DFT results

compound; symmetry; system; experiment; method; result
NaCu3O4; #223; -; -; r2SCAN; B0 173 GPa
YCuO2; #11; spin polarization neglected; YCuO2 (phase not stated): optical gap = 3.5 eV; r2SCAN+U; calculated bandgap energy 2.11 eV
Pa2MnCo5B2; #127; -; -; r2SCAN; "maximum local magnetic moment 3.79 Bohr magnetons; magnetisation μ0M 0.65 T; absolute value of the spin polarization at EF 47 %; energy change from FM to the most stable non-FM ordering 17 meV per magnetic atom"
Sc5As4S2; C2/m; -; -; r2SCAN; B0 74 GPa
Co3RuPd2; #11; -; -; PBEsol, at 300 K with vibrations; vibrationally corrected PBEsol equilibrium volume at 300 K 12.55 Å^3/atom
AlZr3GeSiSe3; #6; -; -; r2SCAN; "equilibrium crystal shape (ECS) elongation 1.02; equilibrium morphology flatness 4.49; relative area of the most exposed facet family in the Wulff construction 68 %; area-averaged γ of the equilibrium crystal shape (ECS) 0.60 J m⁻²; formation energy at a particle size of 5 nm -1.026 eV/atom; equilibrium morphology sphericity 0.65"
La3O4(NO3); #2; -; -; r2SCAN; average volume per atom 16.5 Å^3/atom
Li2GaC3; #164; -; -; r2SCAN+rVV10; magnetic moment per atom 0.00 μB per atom